Calculated properties

At the r2SCAN+rVV10 level, LaKGeS4 [#4] (remark: without LO-TO splitting) shows a highest zone-center phonon frequency of 420 cm⁻¹.
At the DFT-r2SCAN level, B2 ZnY shows a strongest Raman line efficiency of 0 ×10⁻⁹ per cm per sr and a total Raman efficiency of 0 ×10⁻⁹ per cm per sr.
At the r2SCAN + SOC level, positive charge carriers (holes) in germanium triphosphide (GeP3) [#166] (remark: The undoped crystal's own electrons and holes change the coefficient by 10 μV/K or more up to 10²¹ per cm³ at 300 K, up to 10²¹ at 600 K and up to 10²¹ at 900 K, and the second set's often at heavier doping and lower temperature too. Those values hang on the overlap, and on giving electrons and holes the same relaxation time. r2SCAN can close a real gap. HSE06 gives these bands no gap) shows a highest power factor over relaxation time (300 K) of 0.34 ×10¹⁰ W/(m K² s), a highest power factor over relaxation time (600 K) of 1.3 ×10¹⁰ W/(m K² s) and a highest power factor over relaxation time (900 K) of 3.1 ×10¹⁰ W/(m K² s).
At the DFT-HSE06 level, V2MnAg2BaO8 [#147] shows an electronic permittivity of 4.25, a refractive index of 2.06, a birefringence of 0.014, a reflectance below the gap of 0.120 and an electronic polarisability of 24.2 Å³ per formula unit.
At the r2SCAN+rVV10 level, barium aluminum sulfide (BaAl2S4) [#66] (for T = 600 K) shows a median speed (heat carriers along the best direction) of 2.9 km/s and a median lifetime (heat carriers along the best direction) of 2.3 ps.
At the DFT-r2SCAN level, the calcium gold fluoride CaAu2F8 [#97] shows a vibrational free energy (50 K) of 50 meV/atom, a vibrational free energy (100 K) of 47 meV/atom, a vibrational free energy (200 K) of 32 meV/atom, a vibrational free energy (298 K) of 9 meV/atom, a vibrational free energy (600 K) of -103 meV/atom and a vibrational free energy (1000 K) of -308 meV/atom.
At the DFT-r2SCAN level, the bismuth ruthenium oxide Bi4Ru2O11 [#2] shows a rms displacement at 298 K (O, a) of 0.091 Å, a rms displacement at 298 K (O, b) of 0.087 Å and a rms displacement at 298 K (O, c) of 0.099 Å.
According to r2SCAN + SOC, Ga2CuAgTe2Se2 [#5] (remark: The undoped crystal's own electrons and holes change the coefficient by 10 μV/K or more up to 10¹⁸ per cm³ at 600 K and up to 10¹⁹ at 900 K, and the second set's often at heavier doping and lower temperature too. Those values, of which some even have their sign reversed, hang on the gap, and on giving electrons and holes the same relaxation time. r2SCAN usually makes a gap too narrow. HSE06 gives these bands a gap of 1.07 eV) has a undoped Seebeck coefficient (300 K) of -636 μV/K, a undoped Seebeck coefficient (600 K) of -326 μV/K and a undoped Seebeck coefficient (900 K) of -223 μV/K.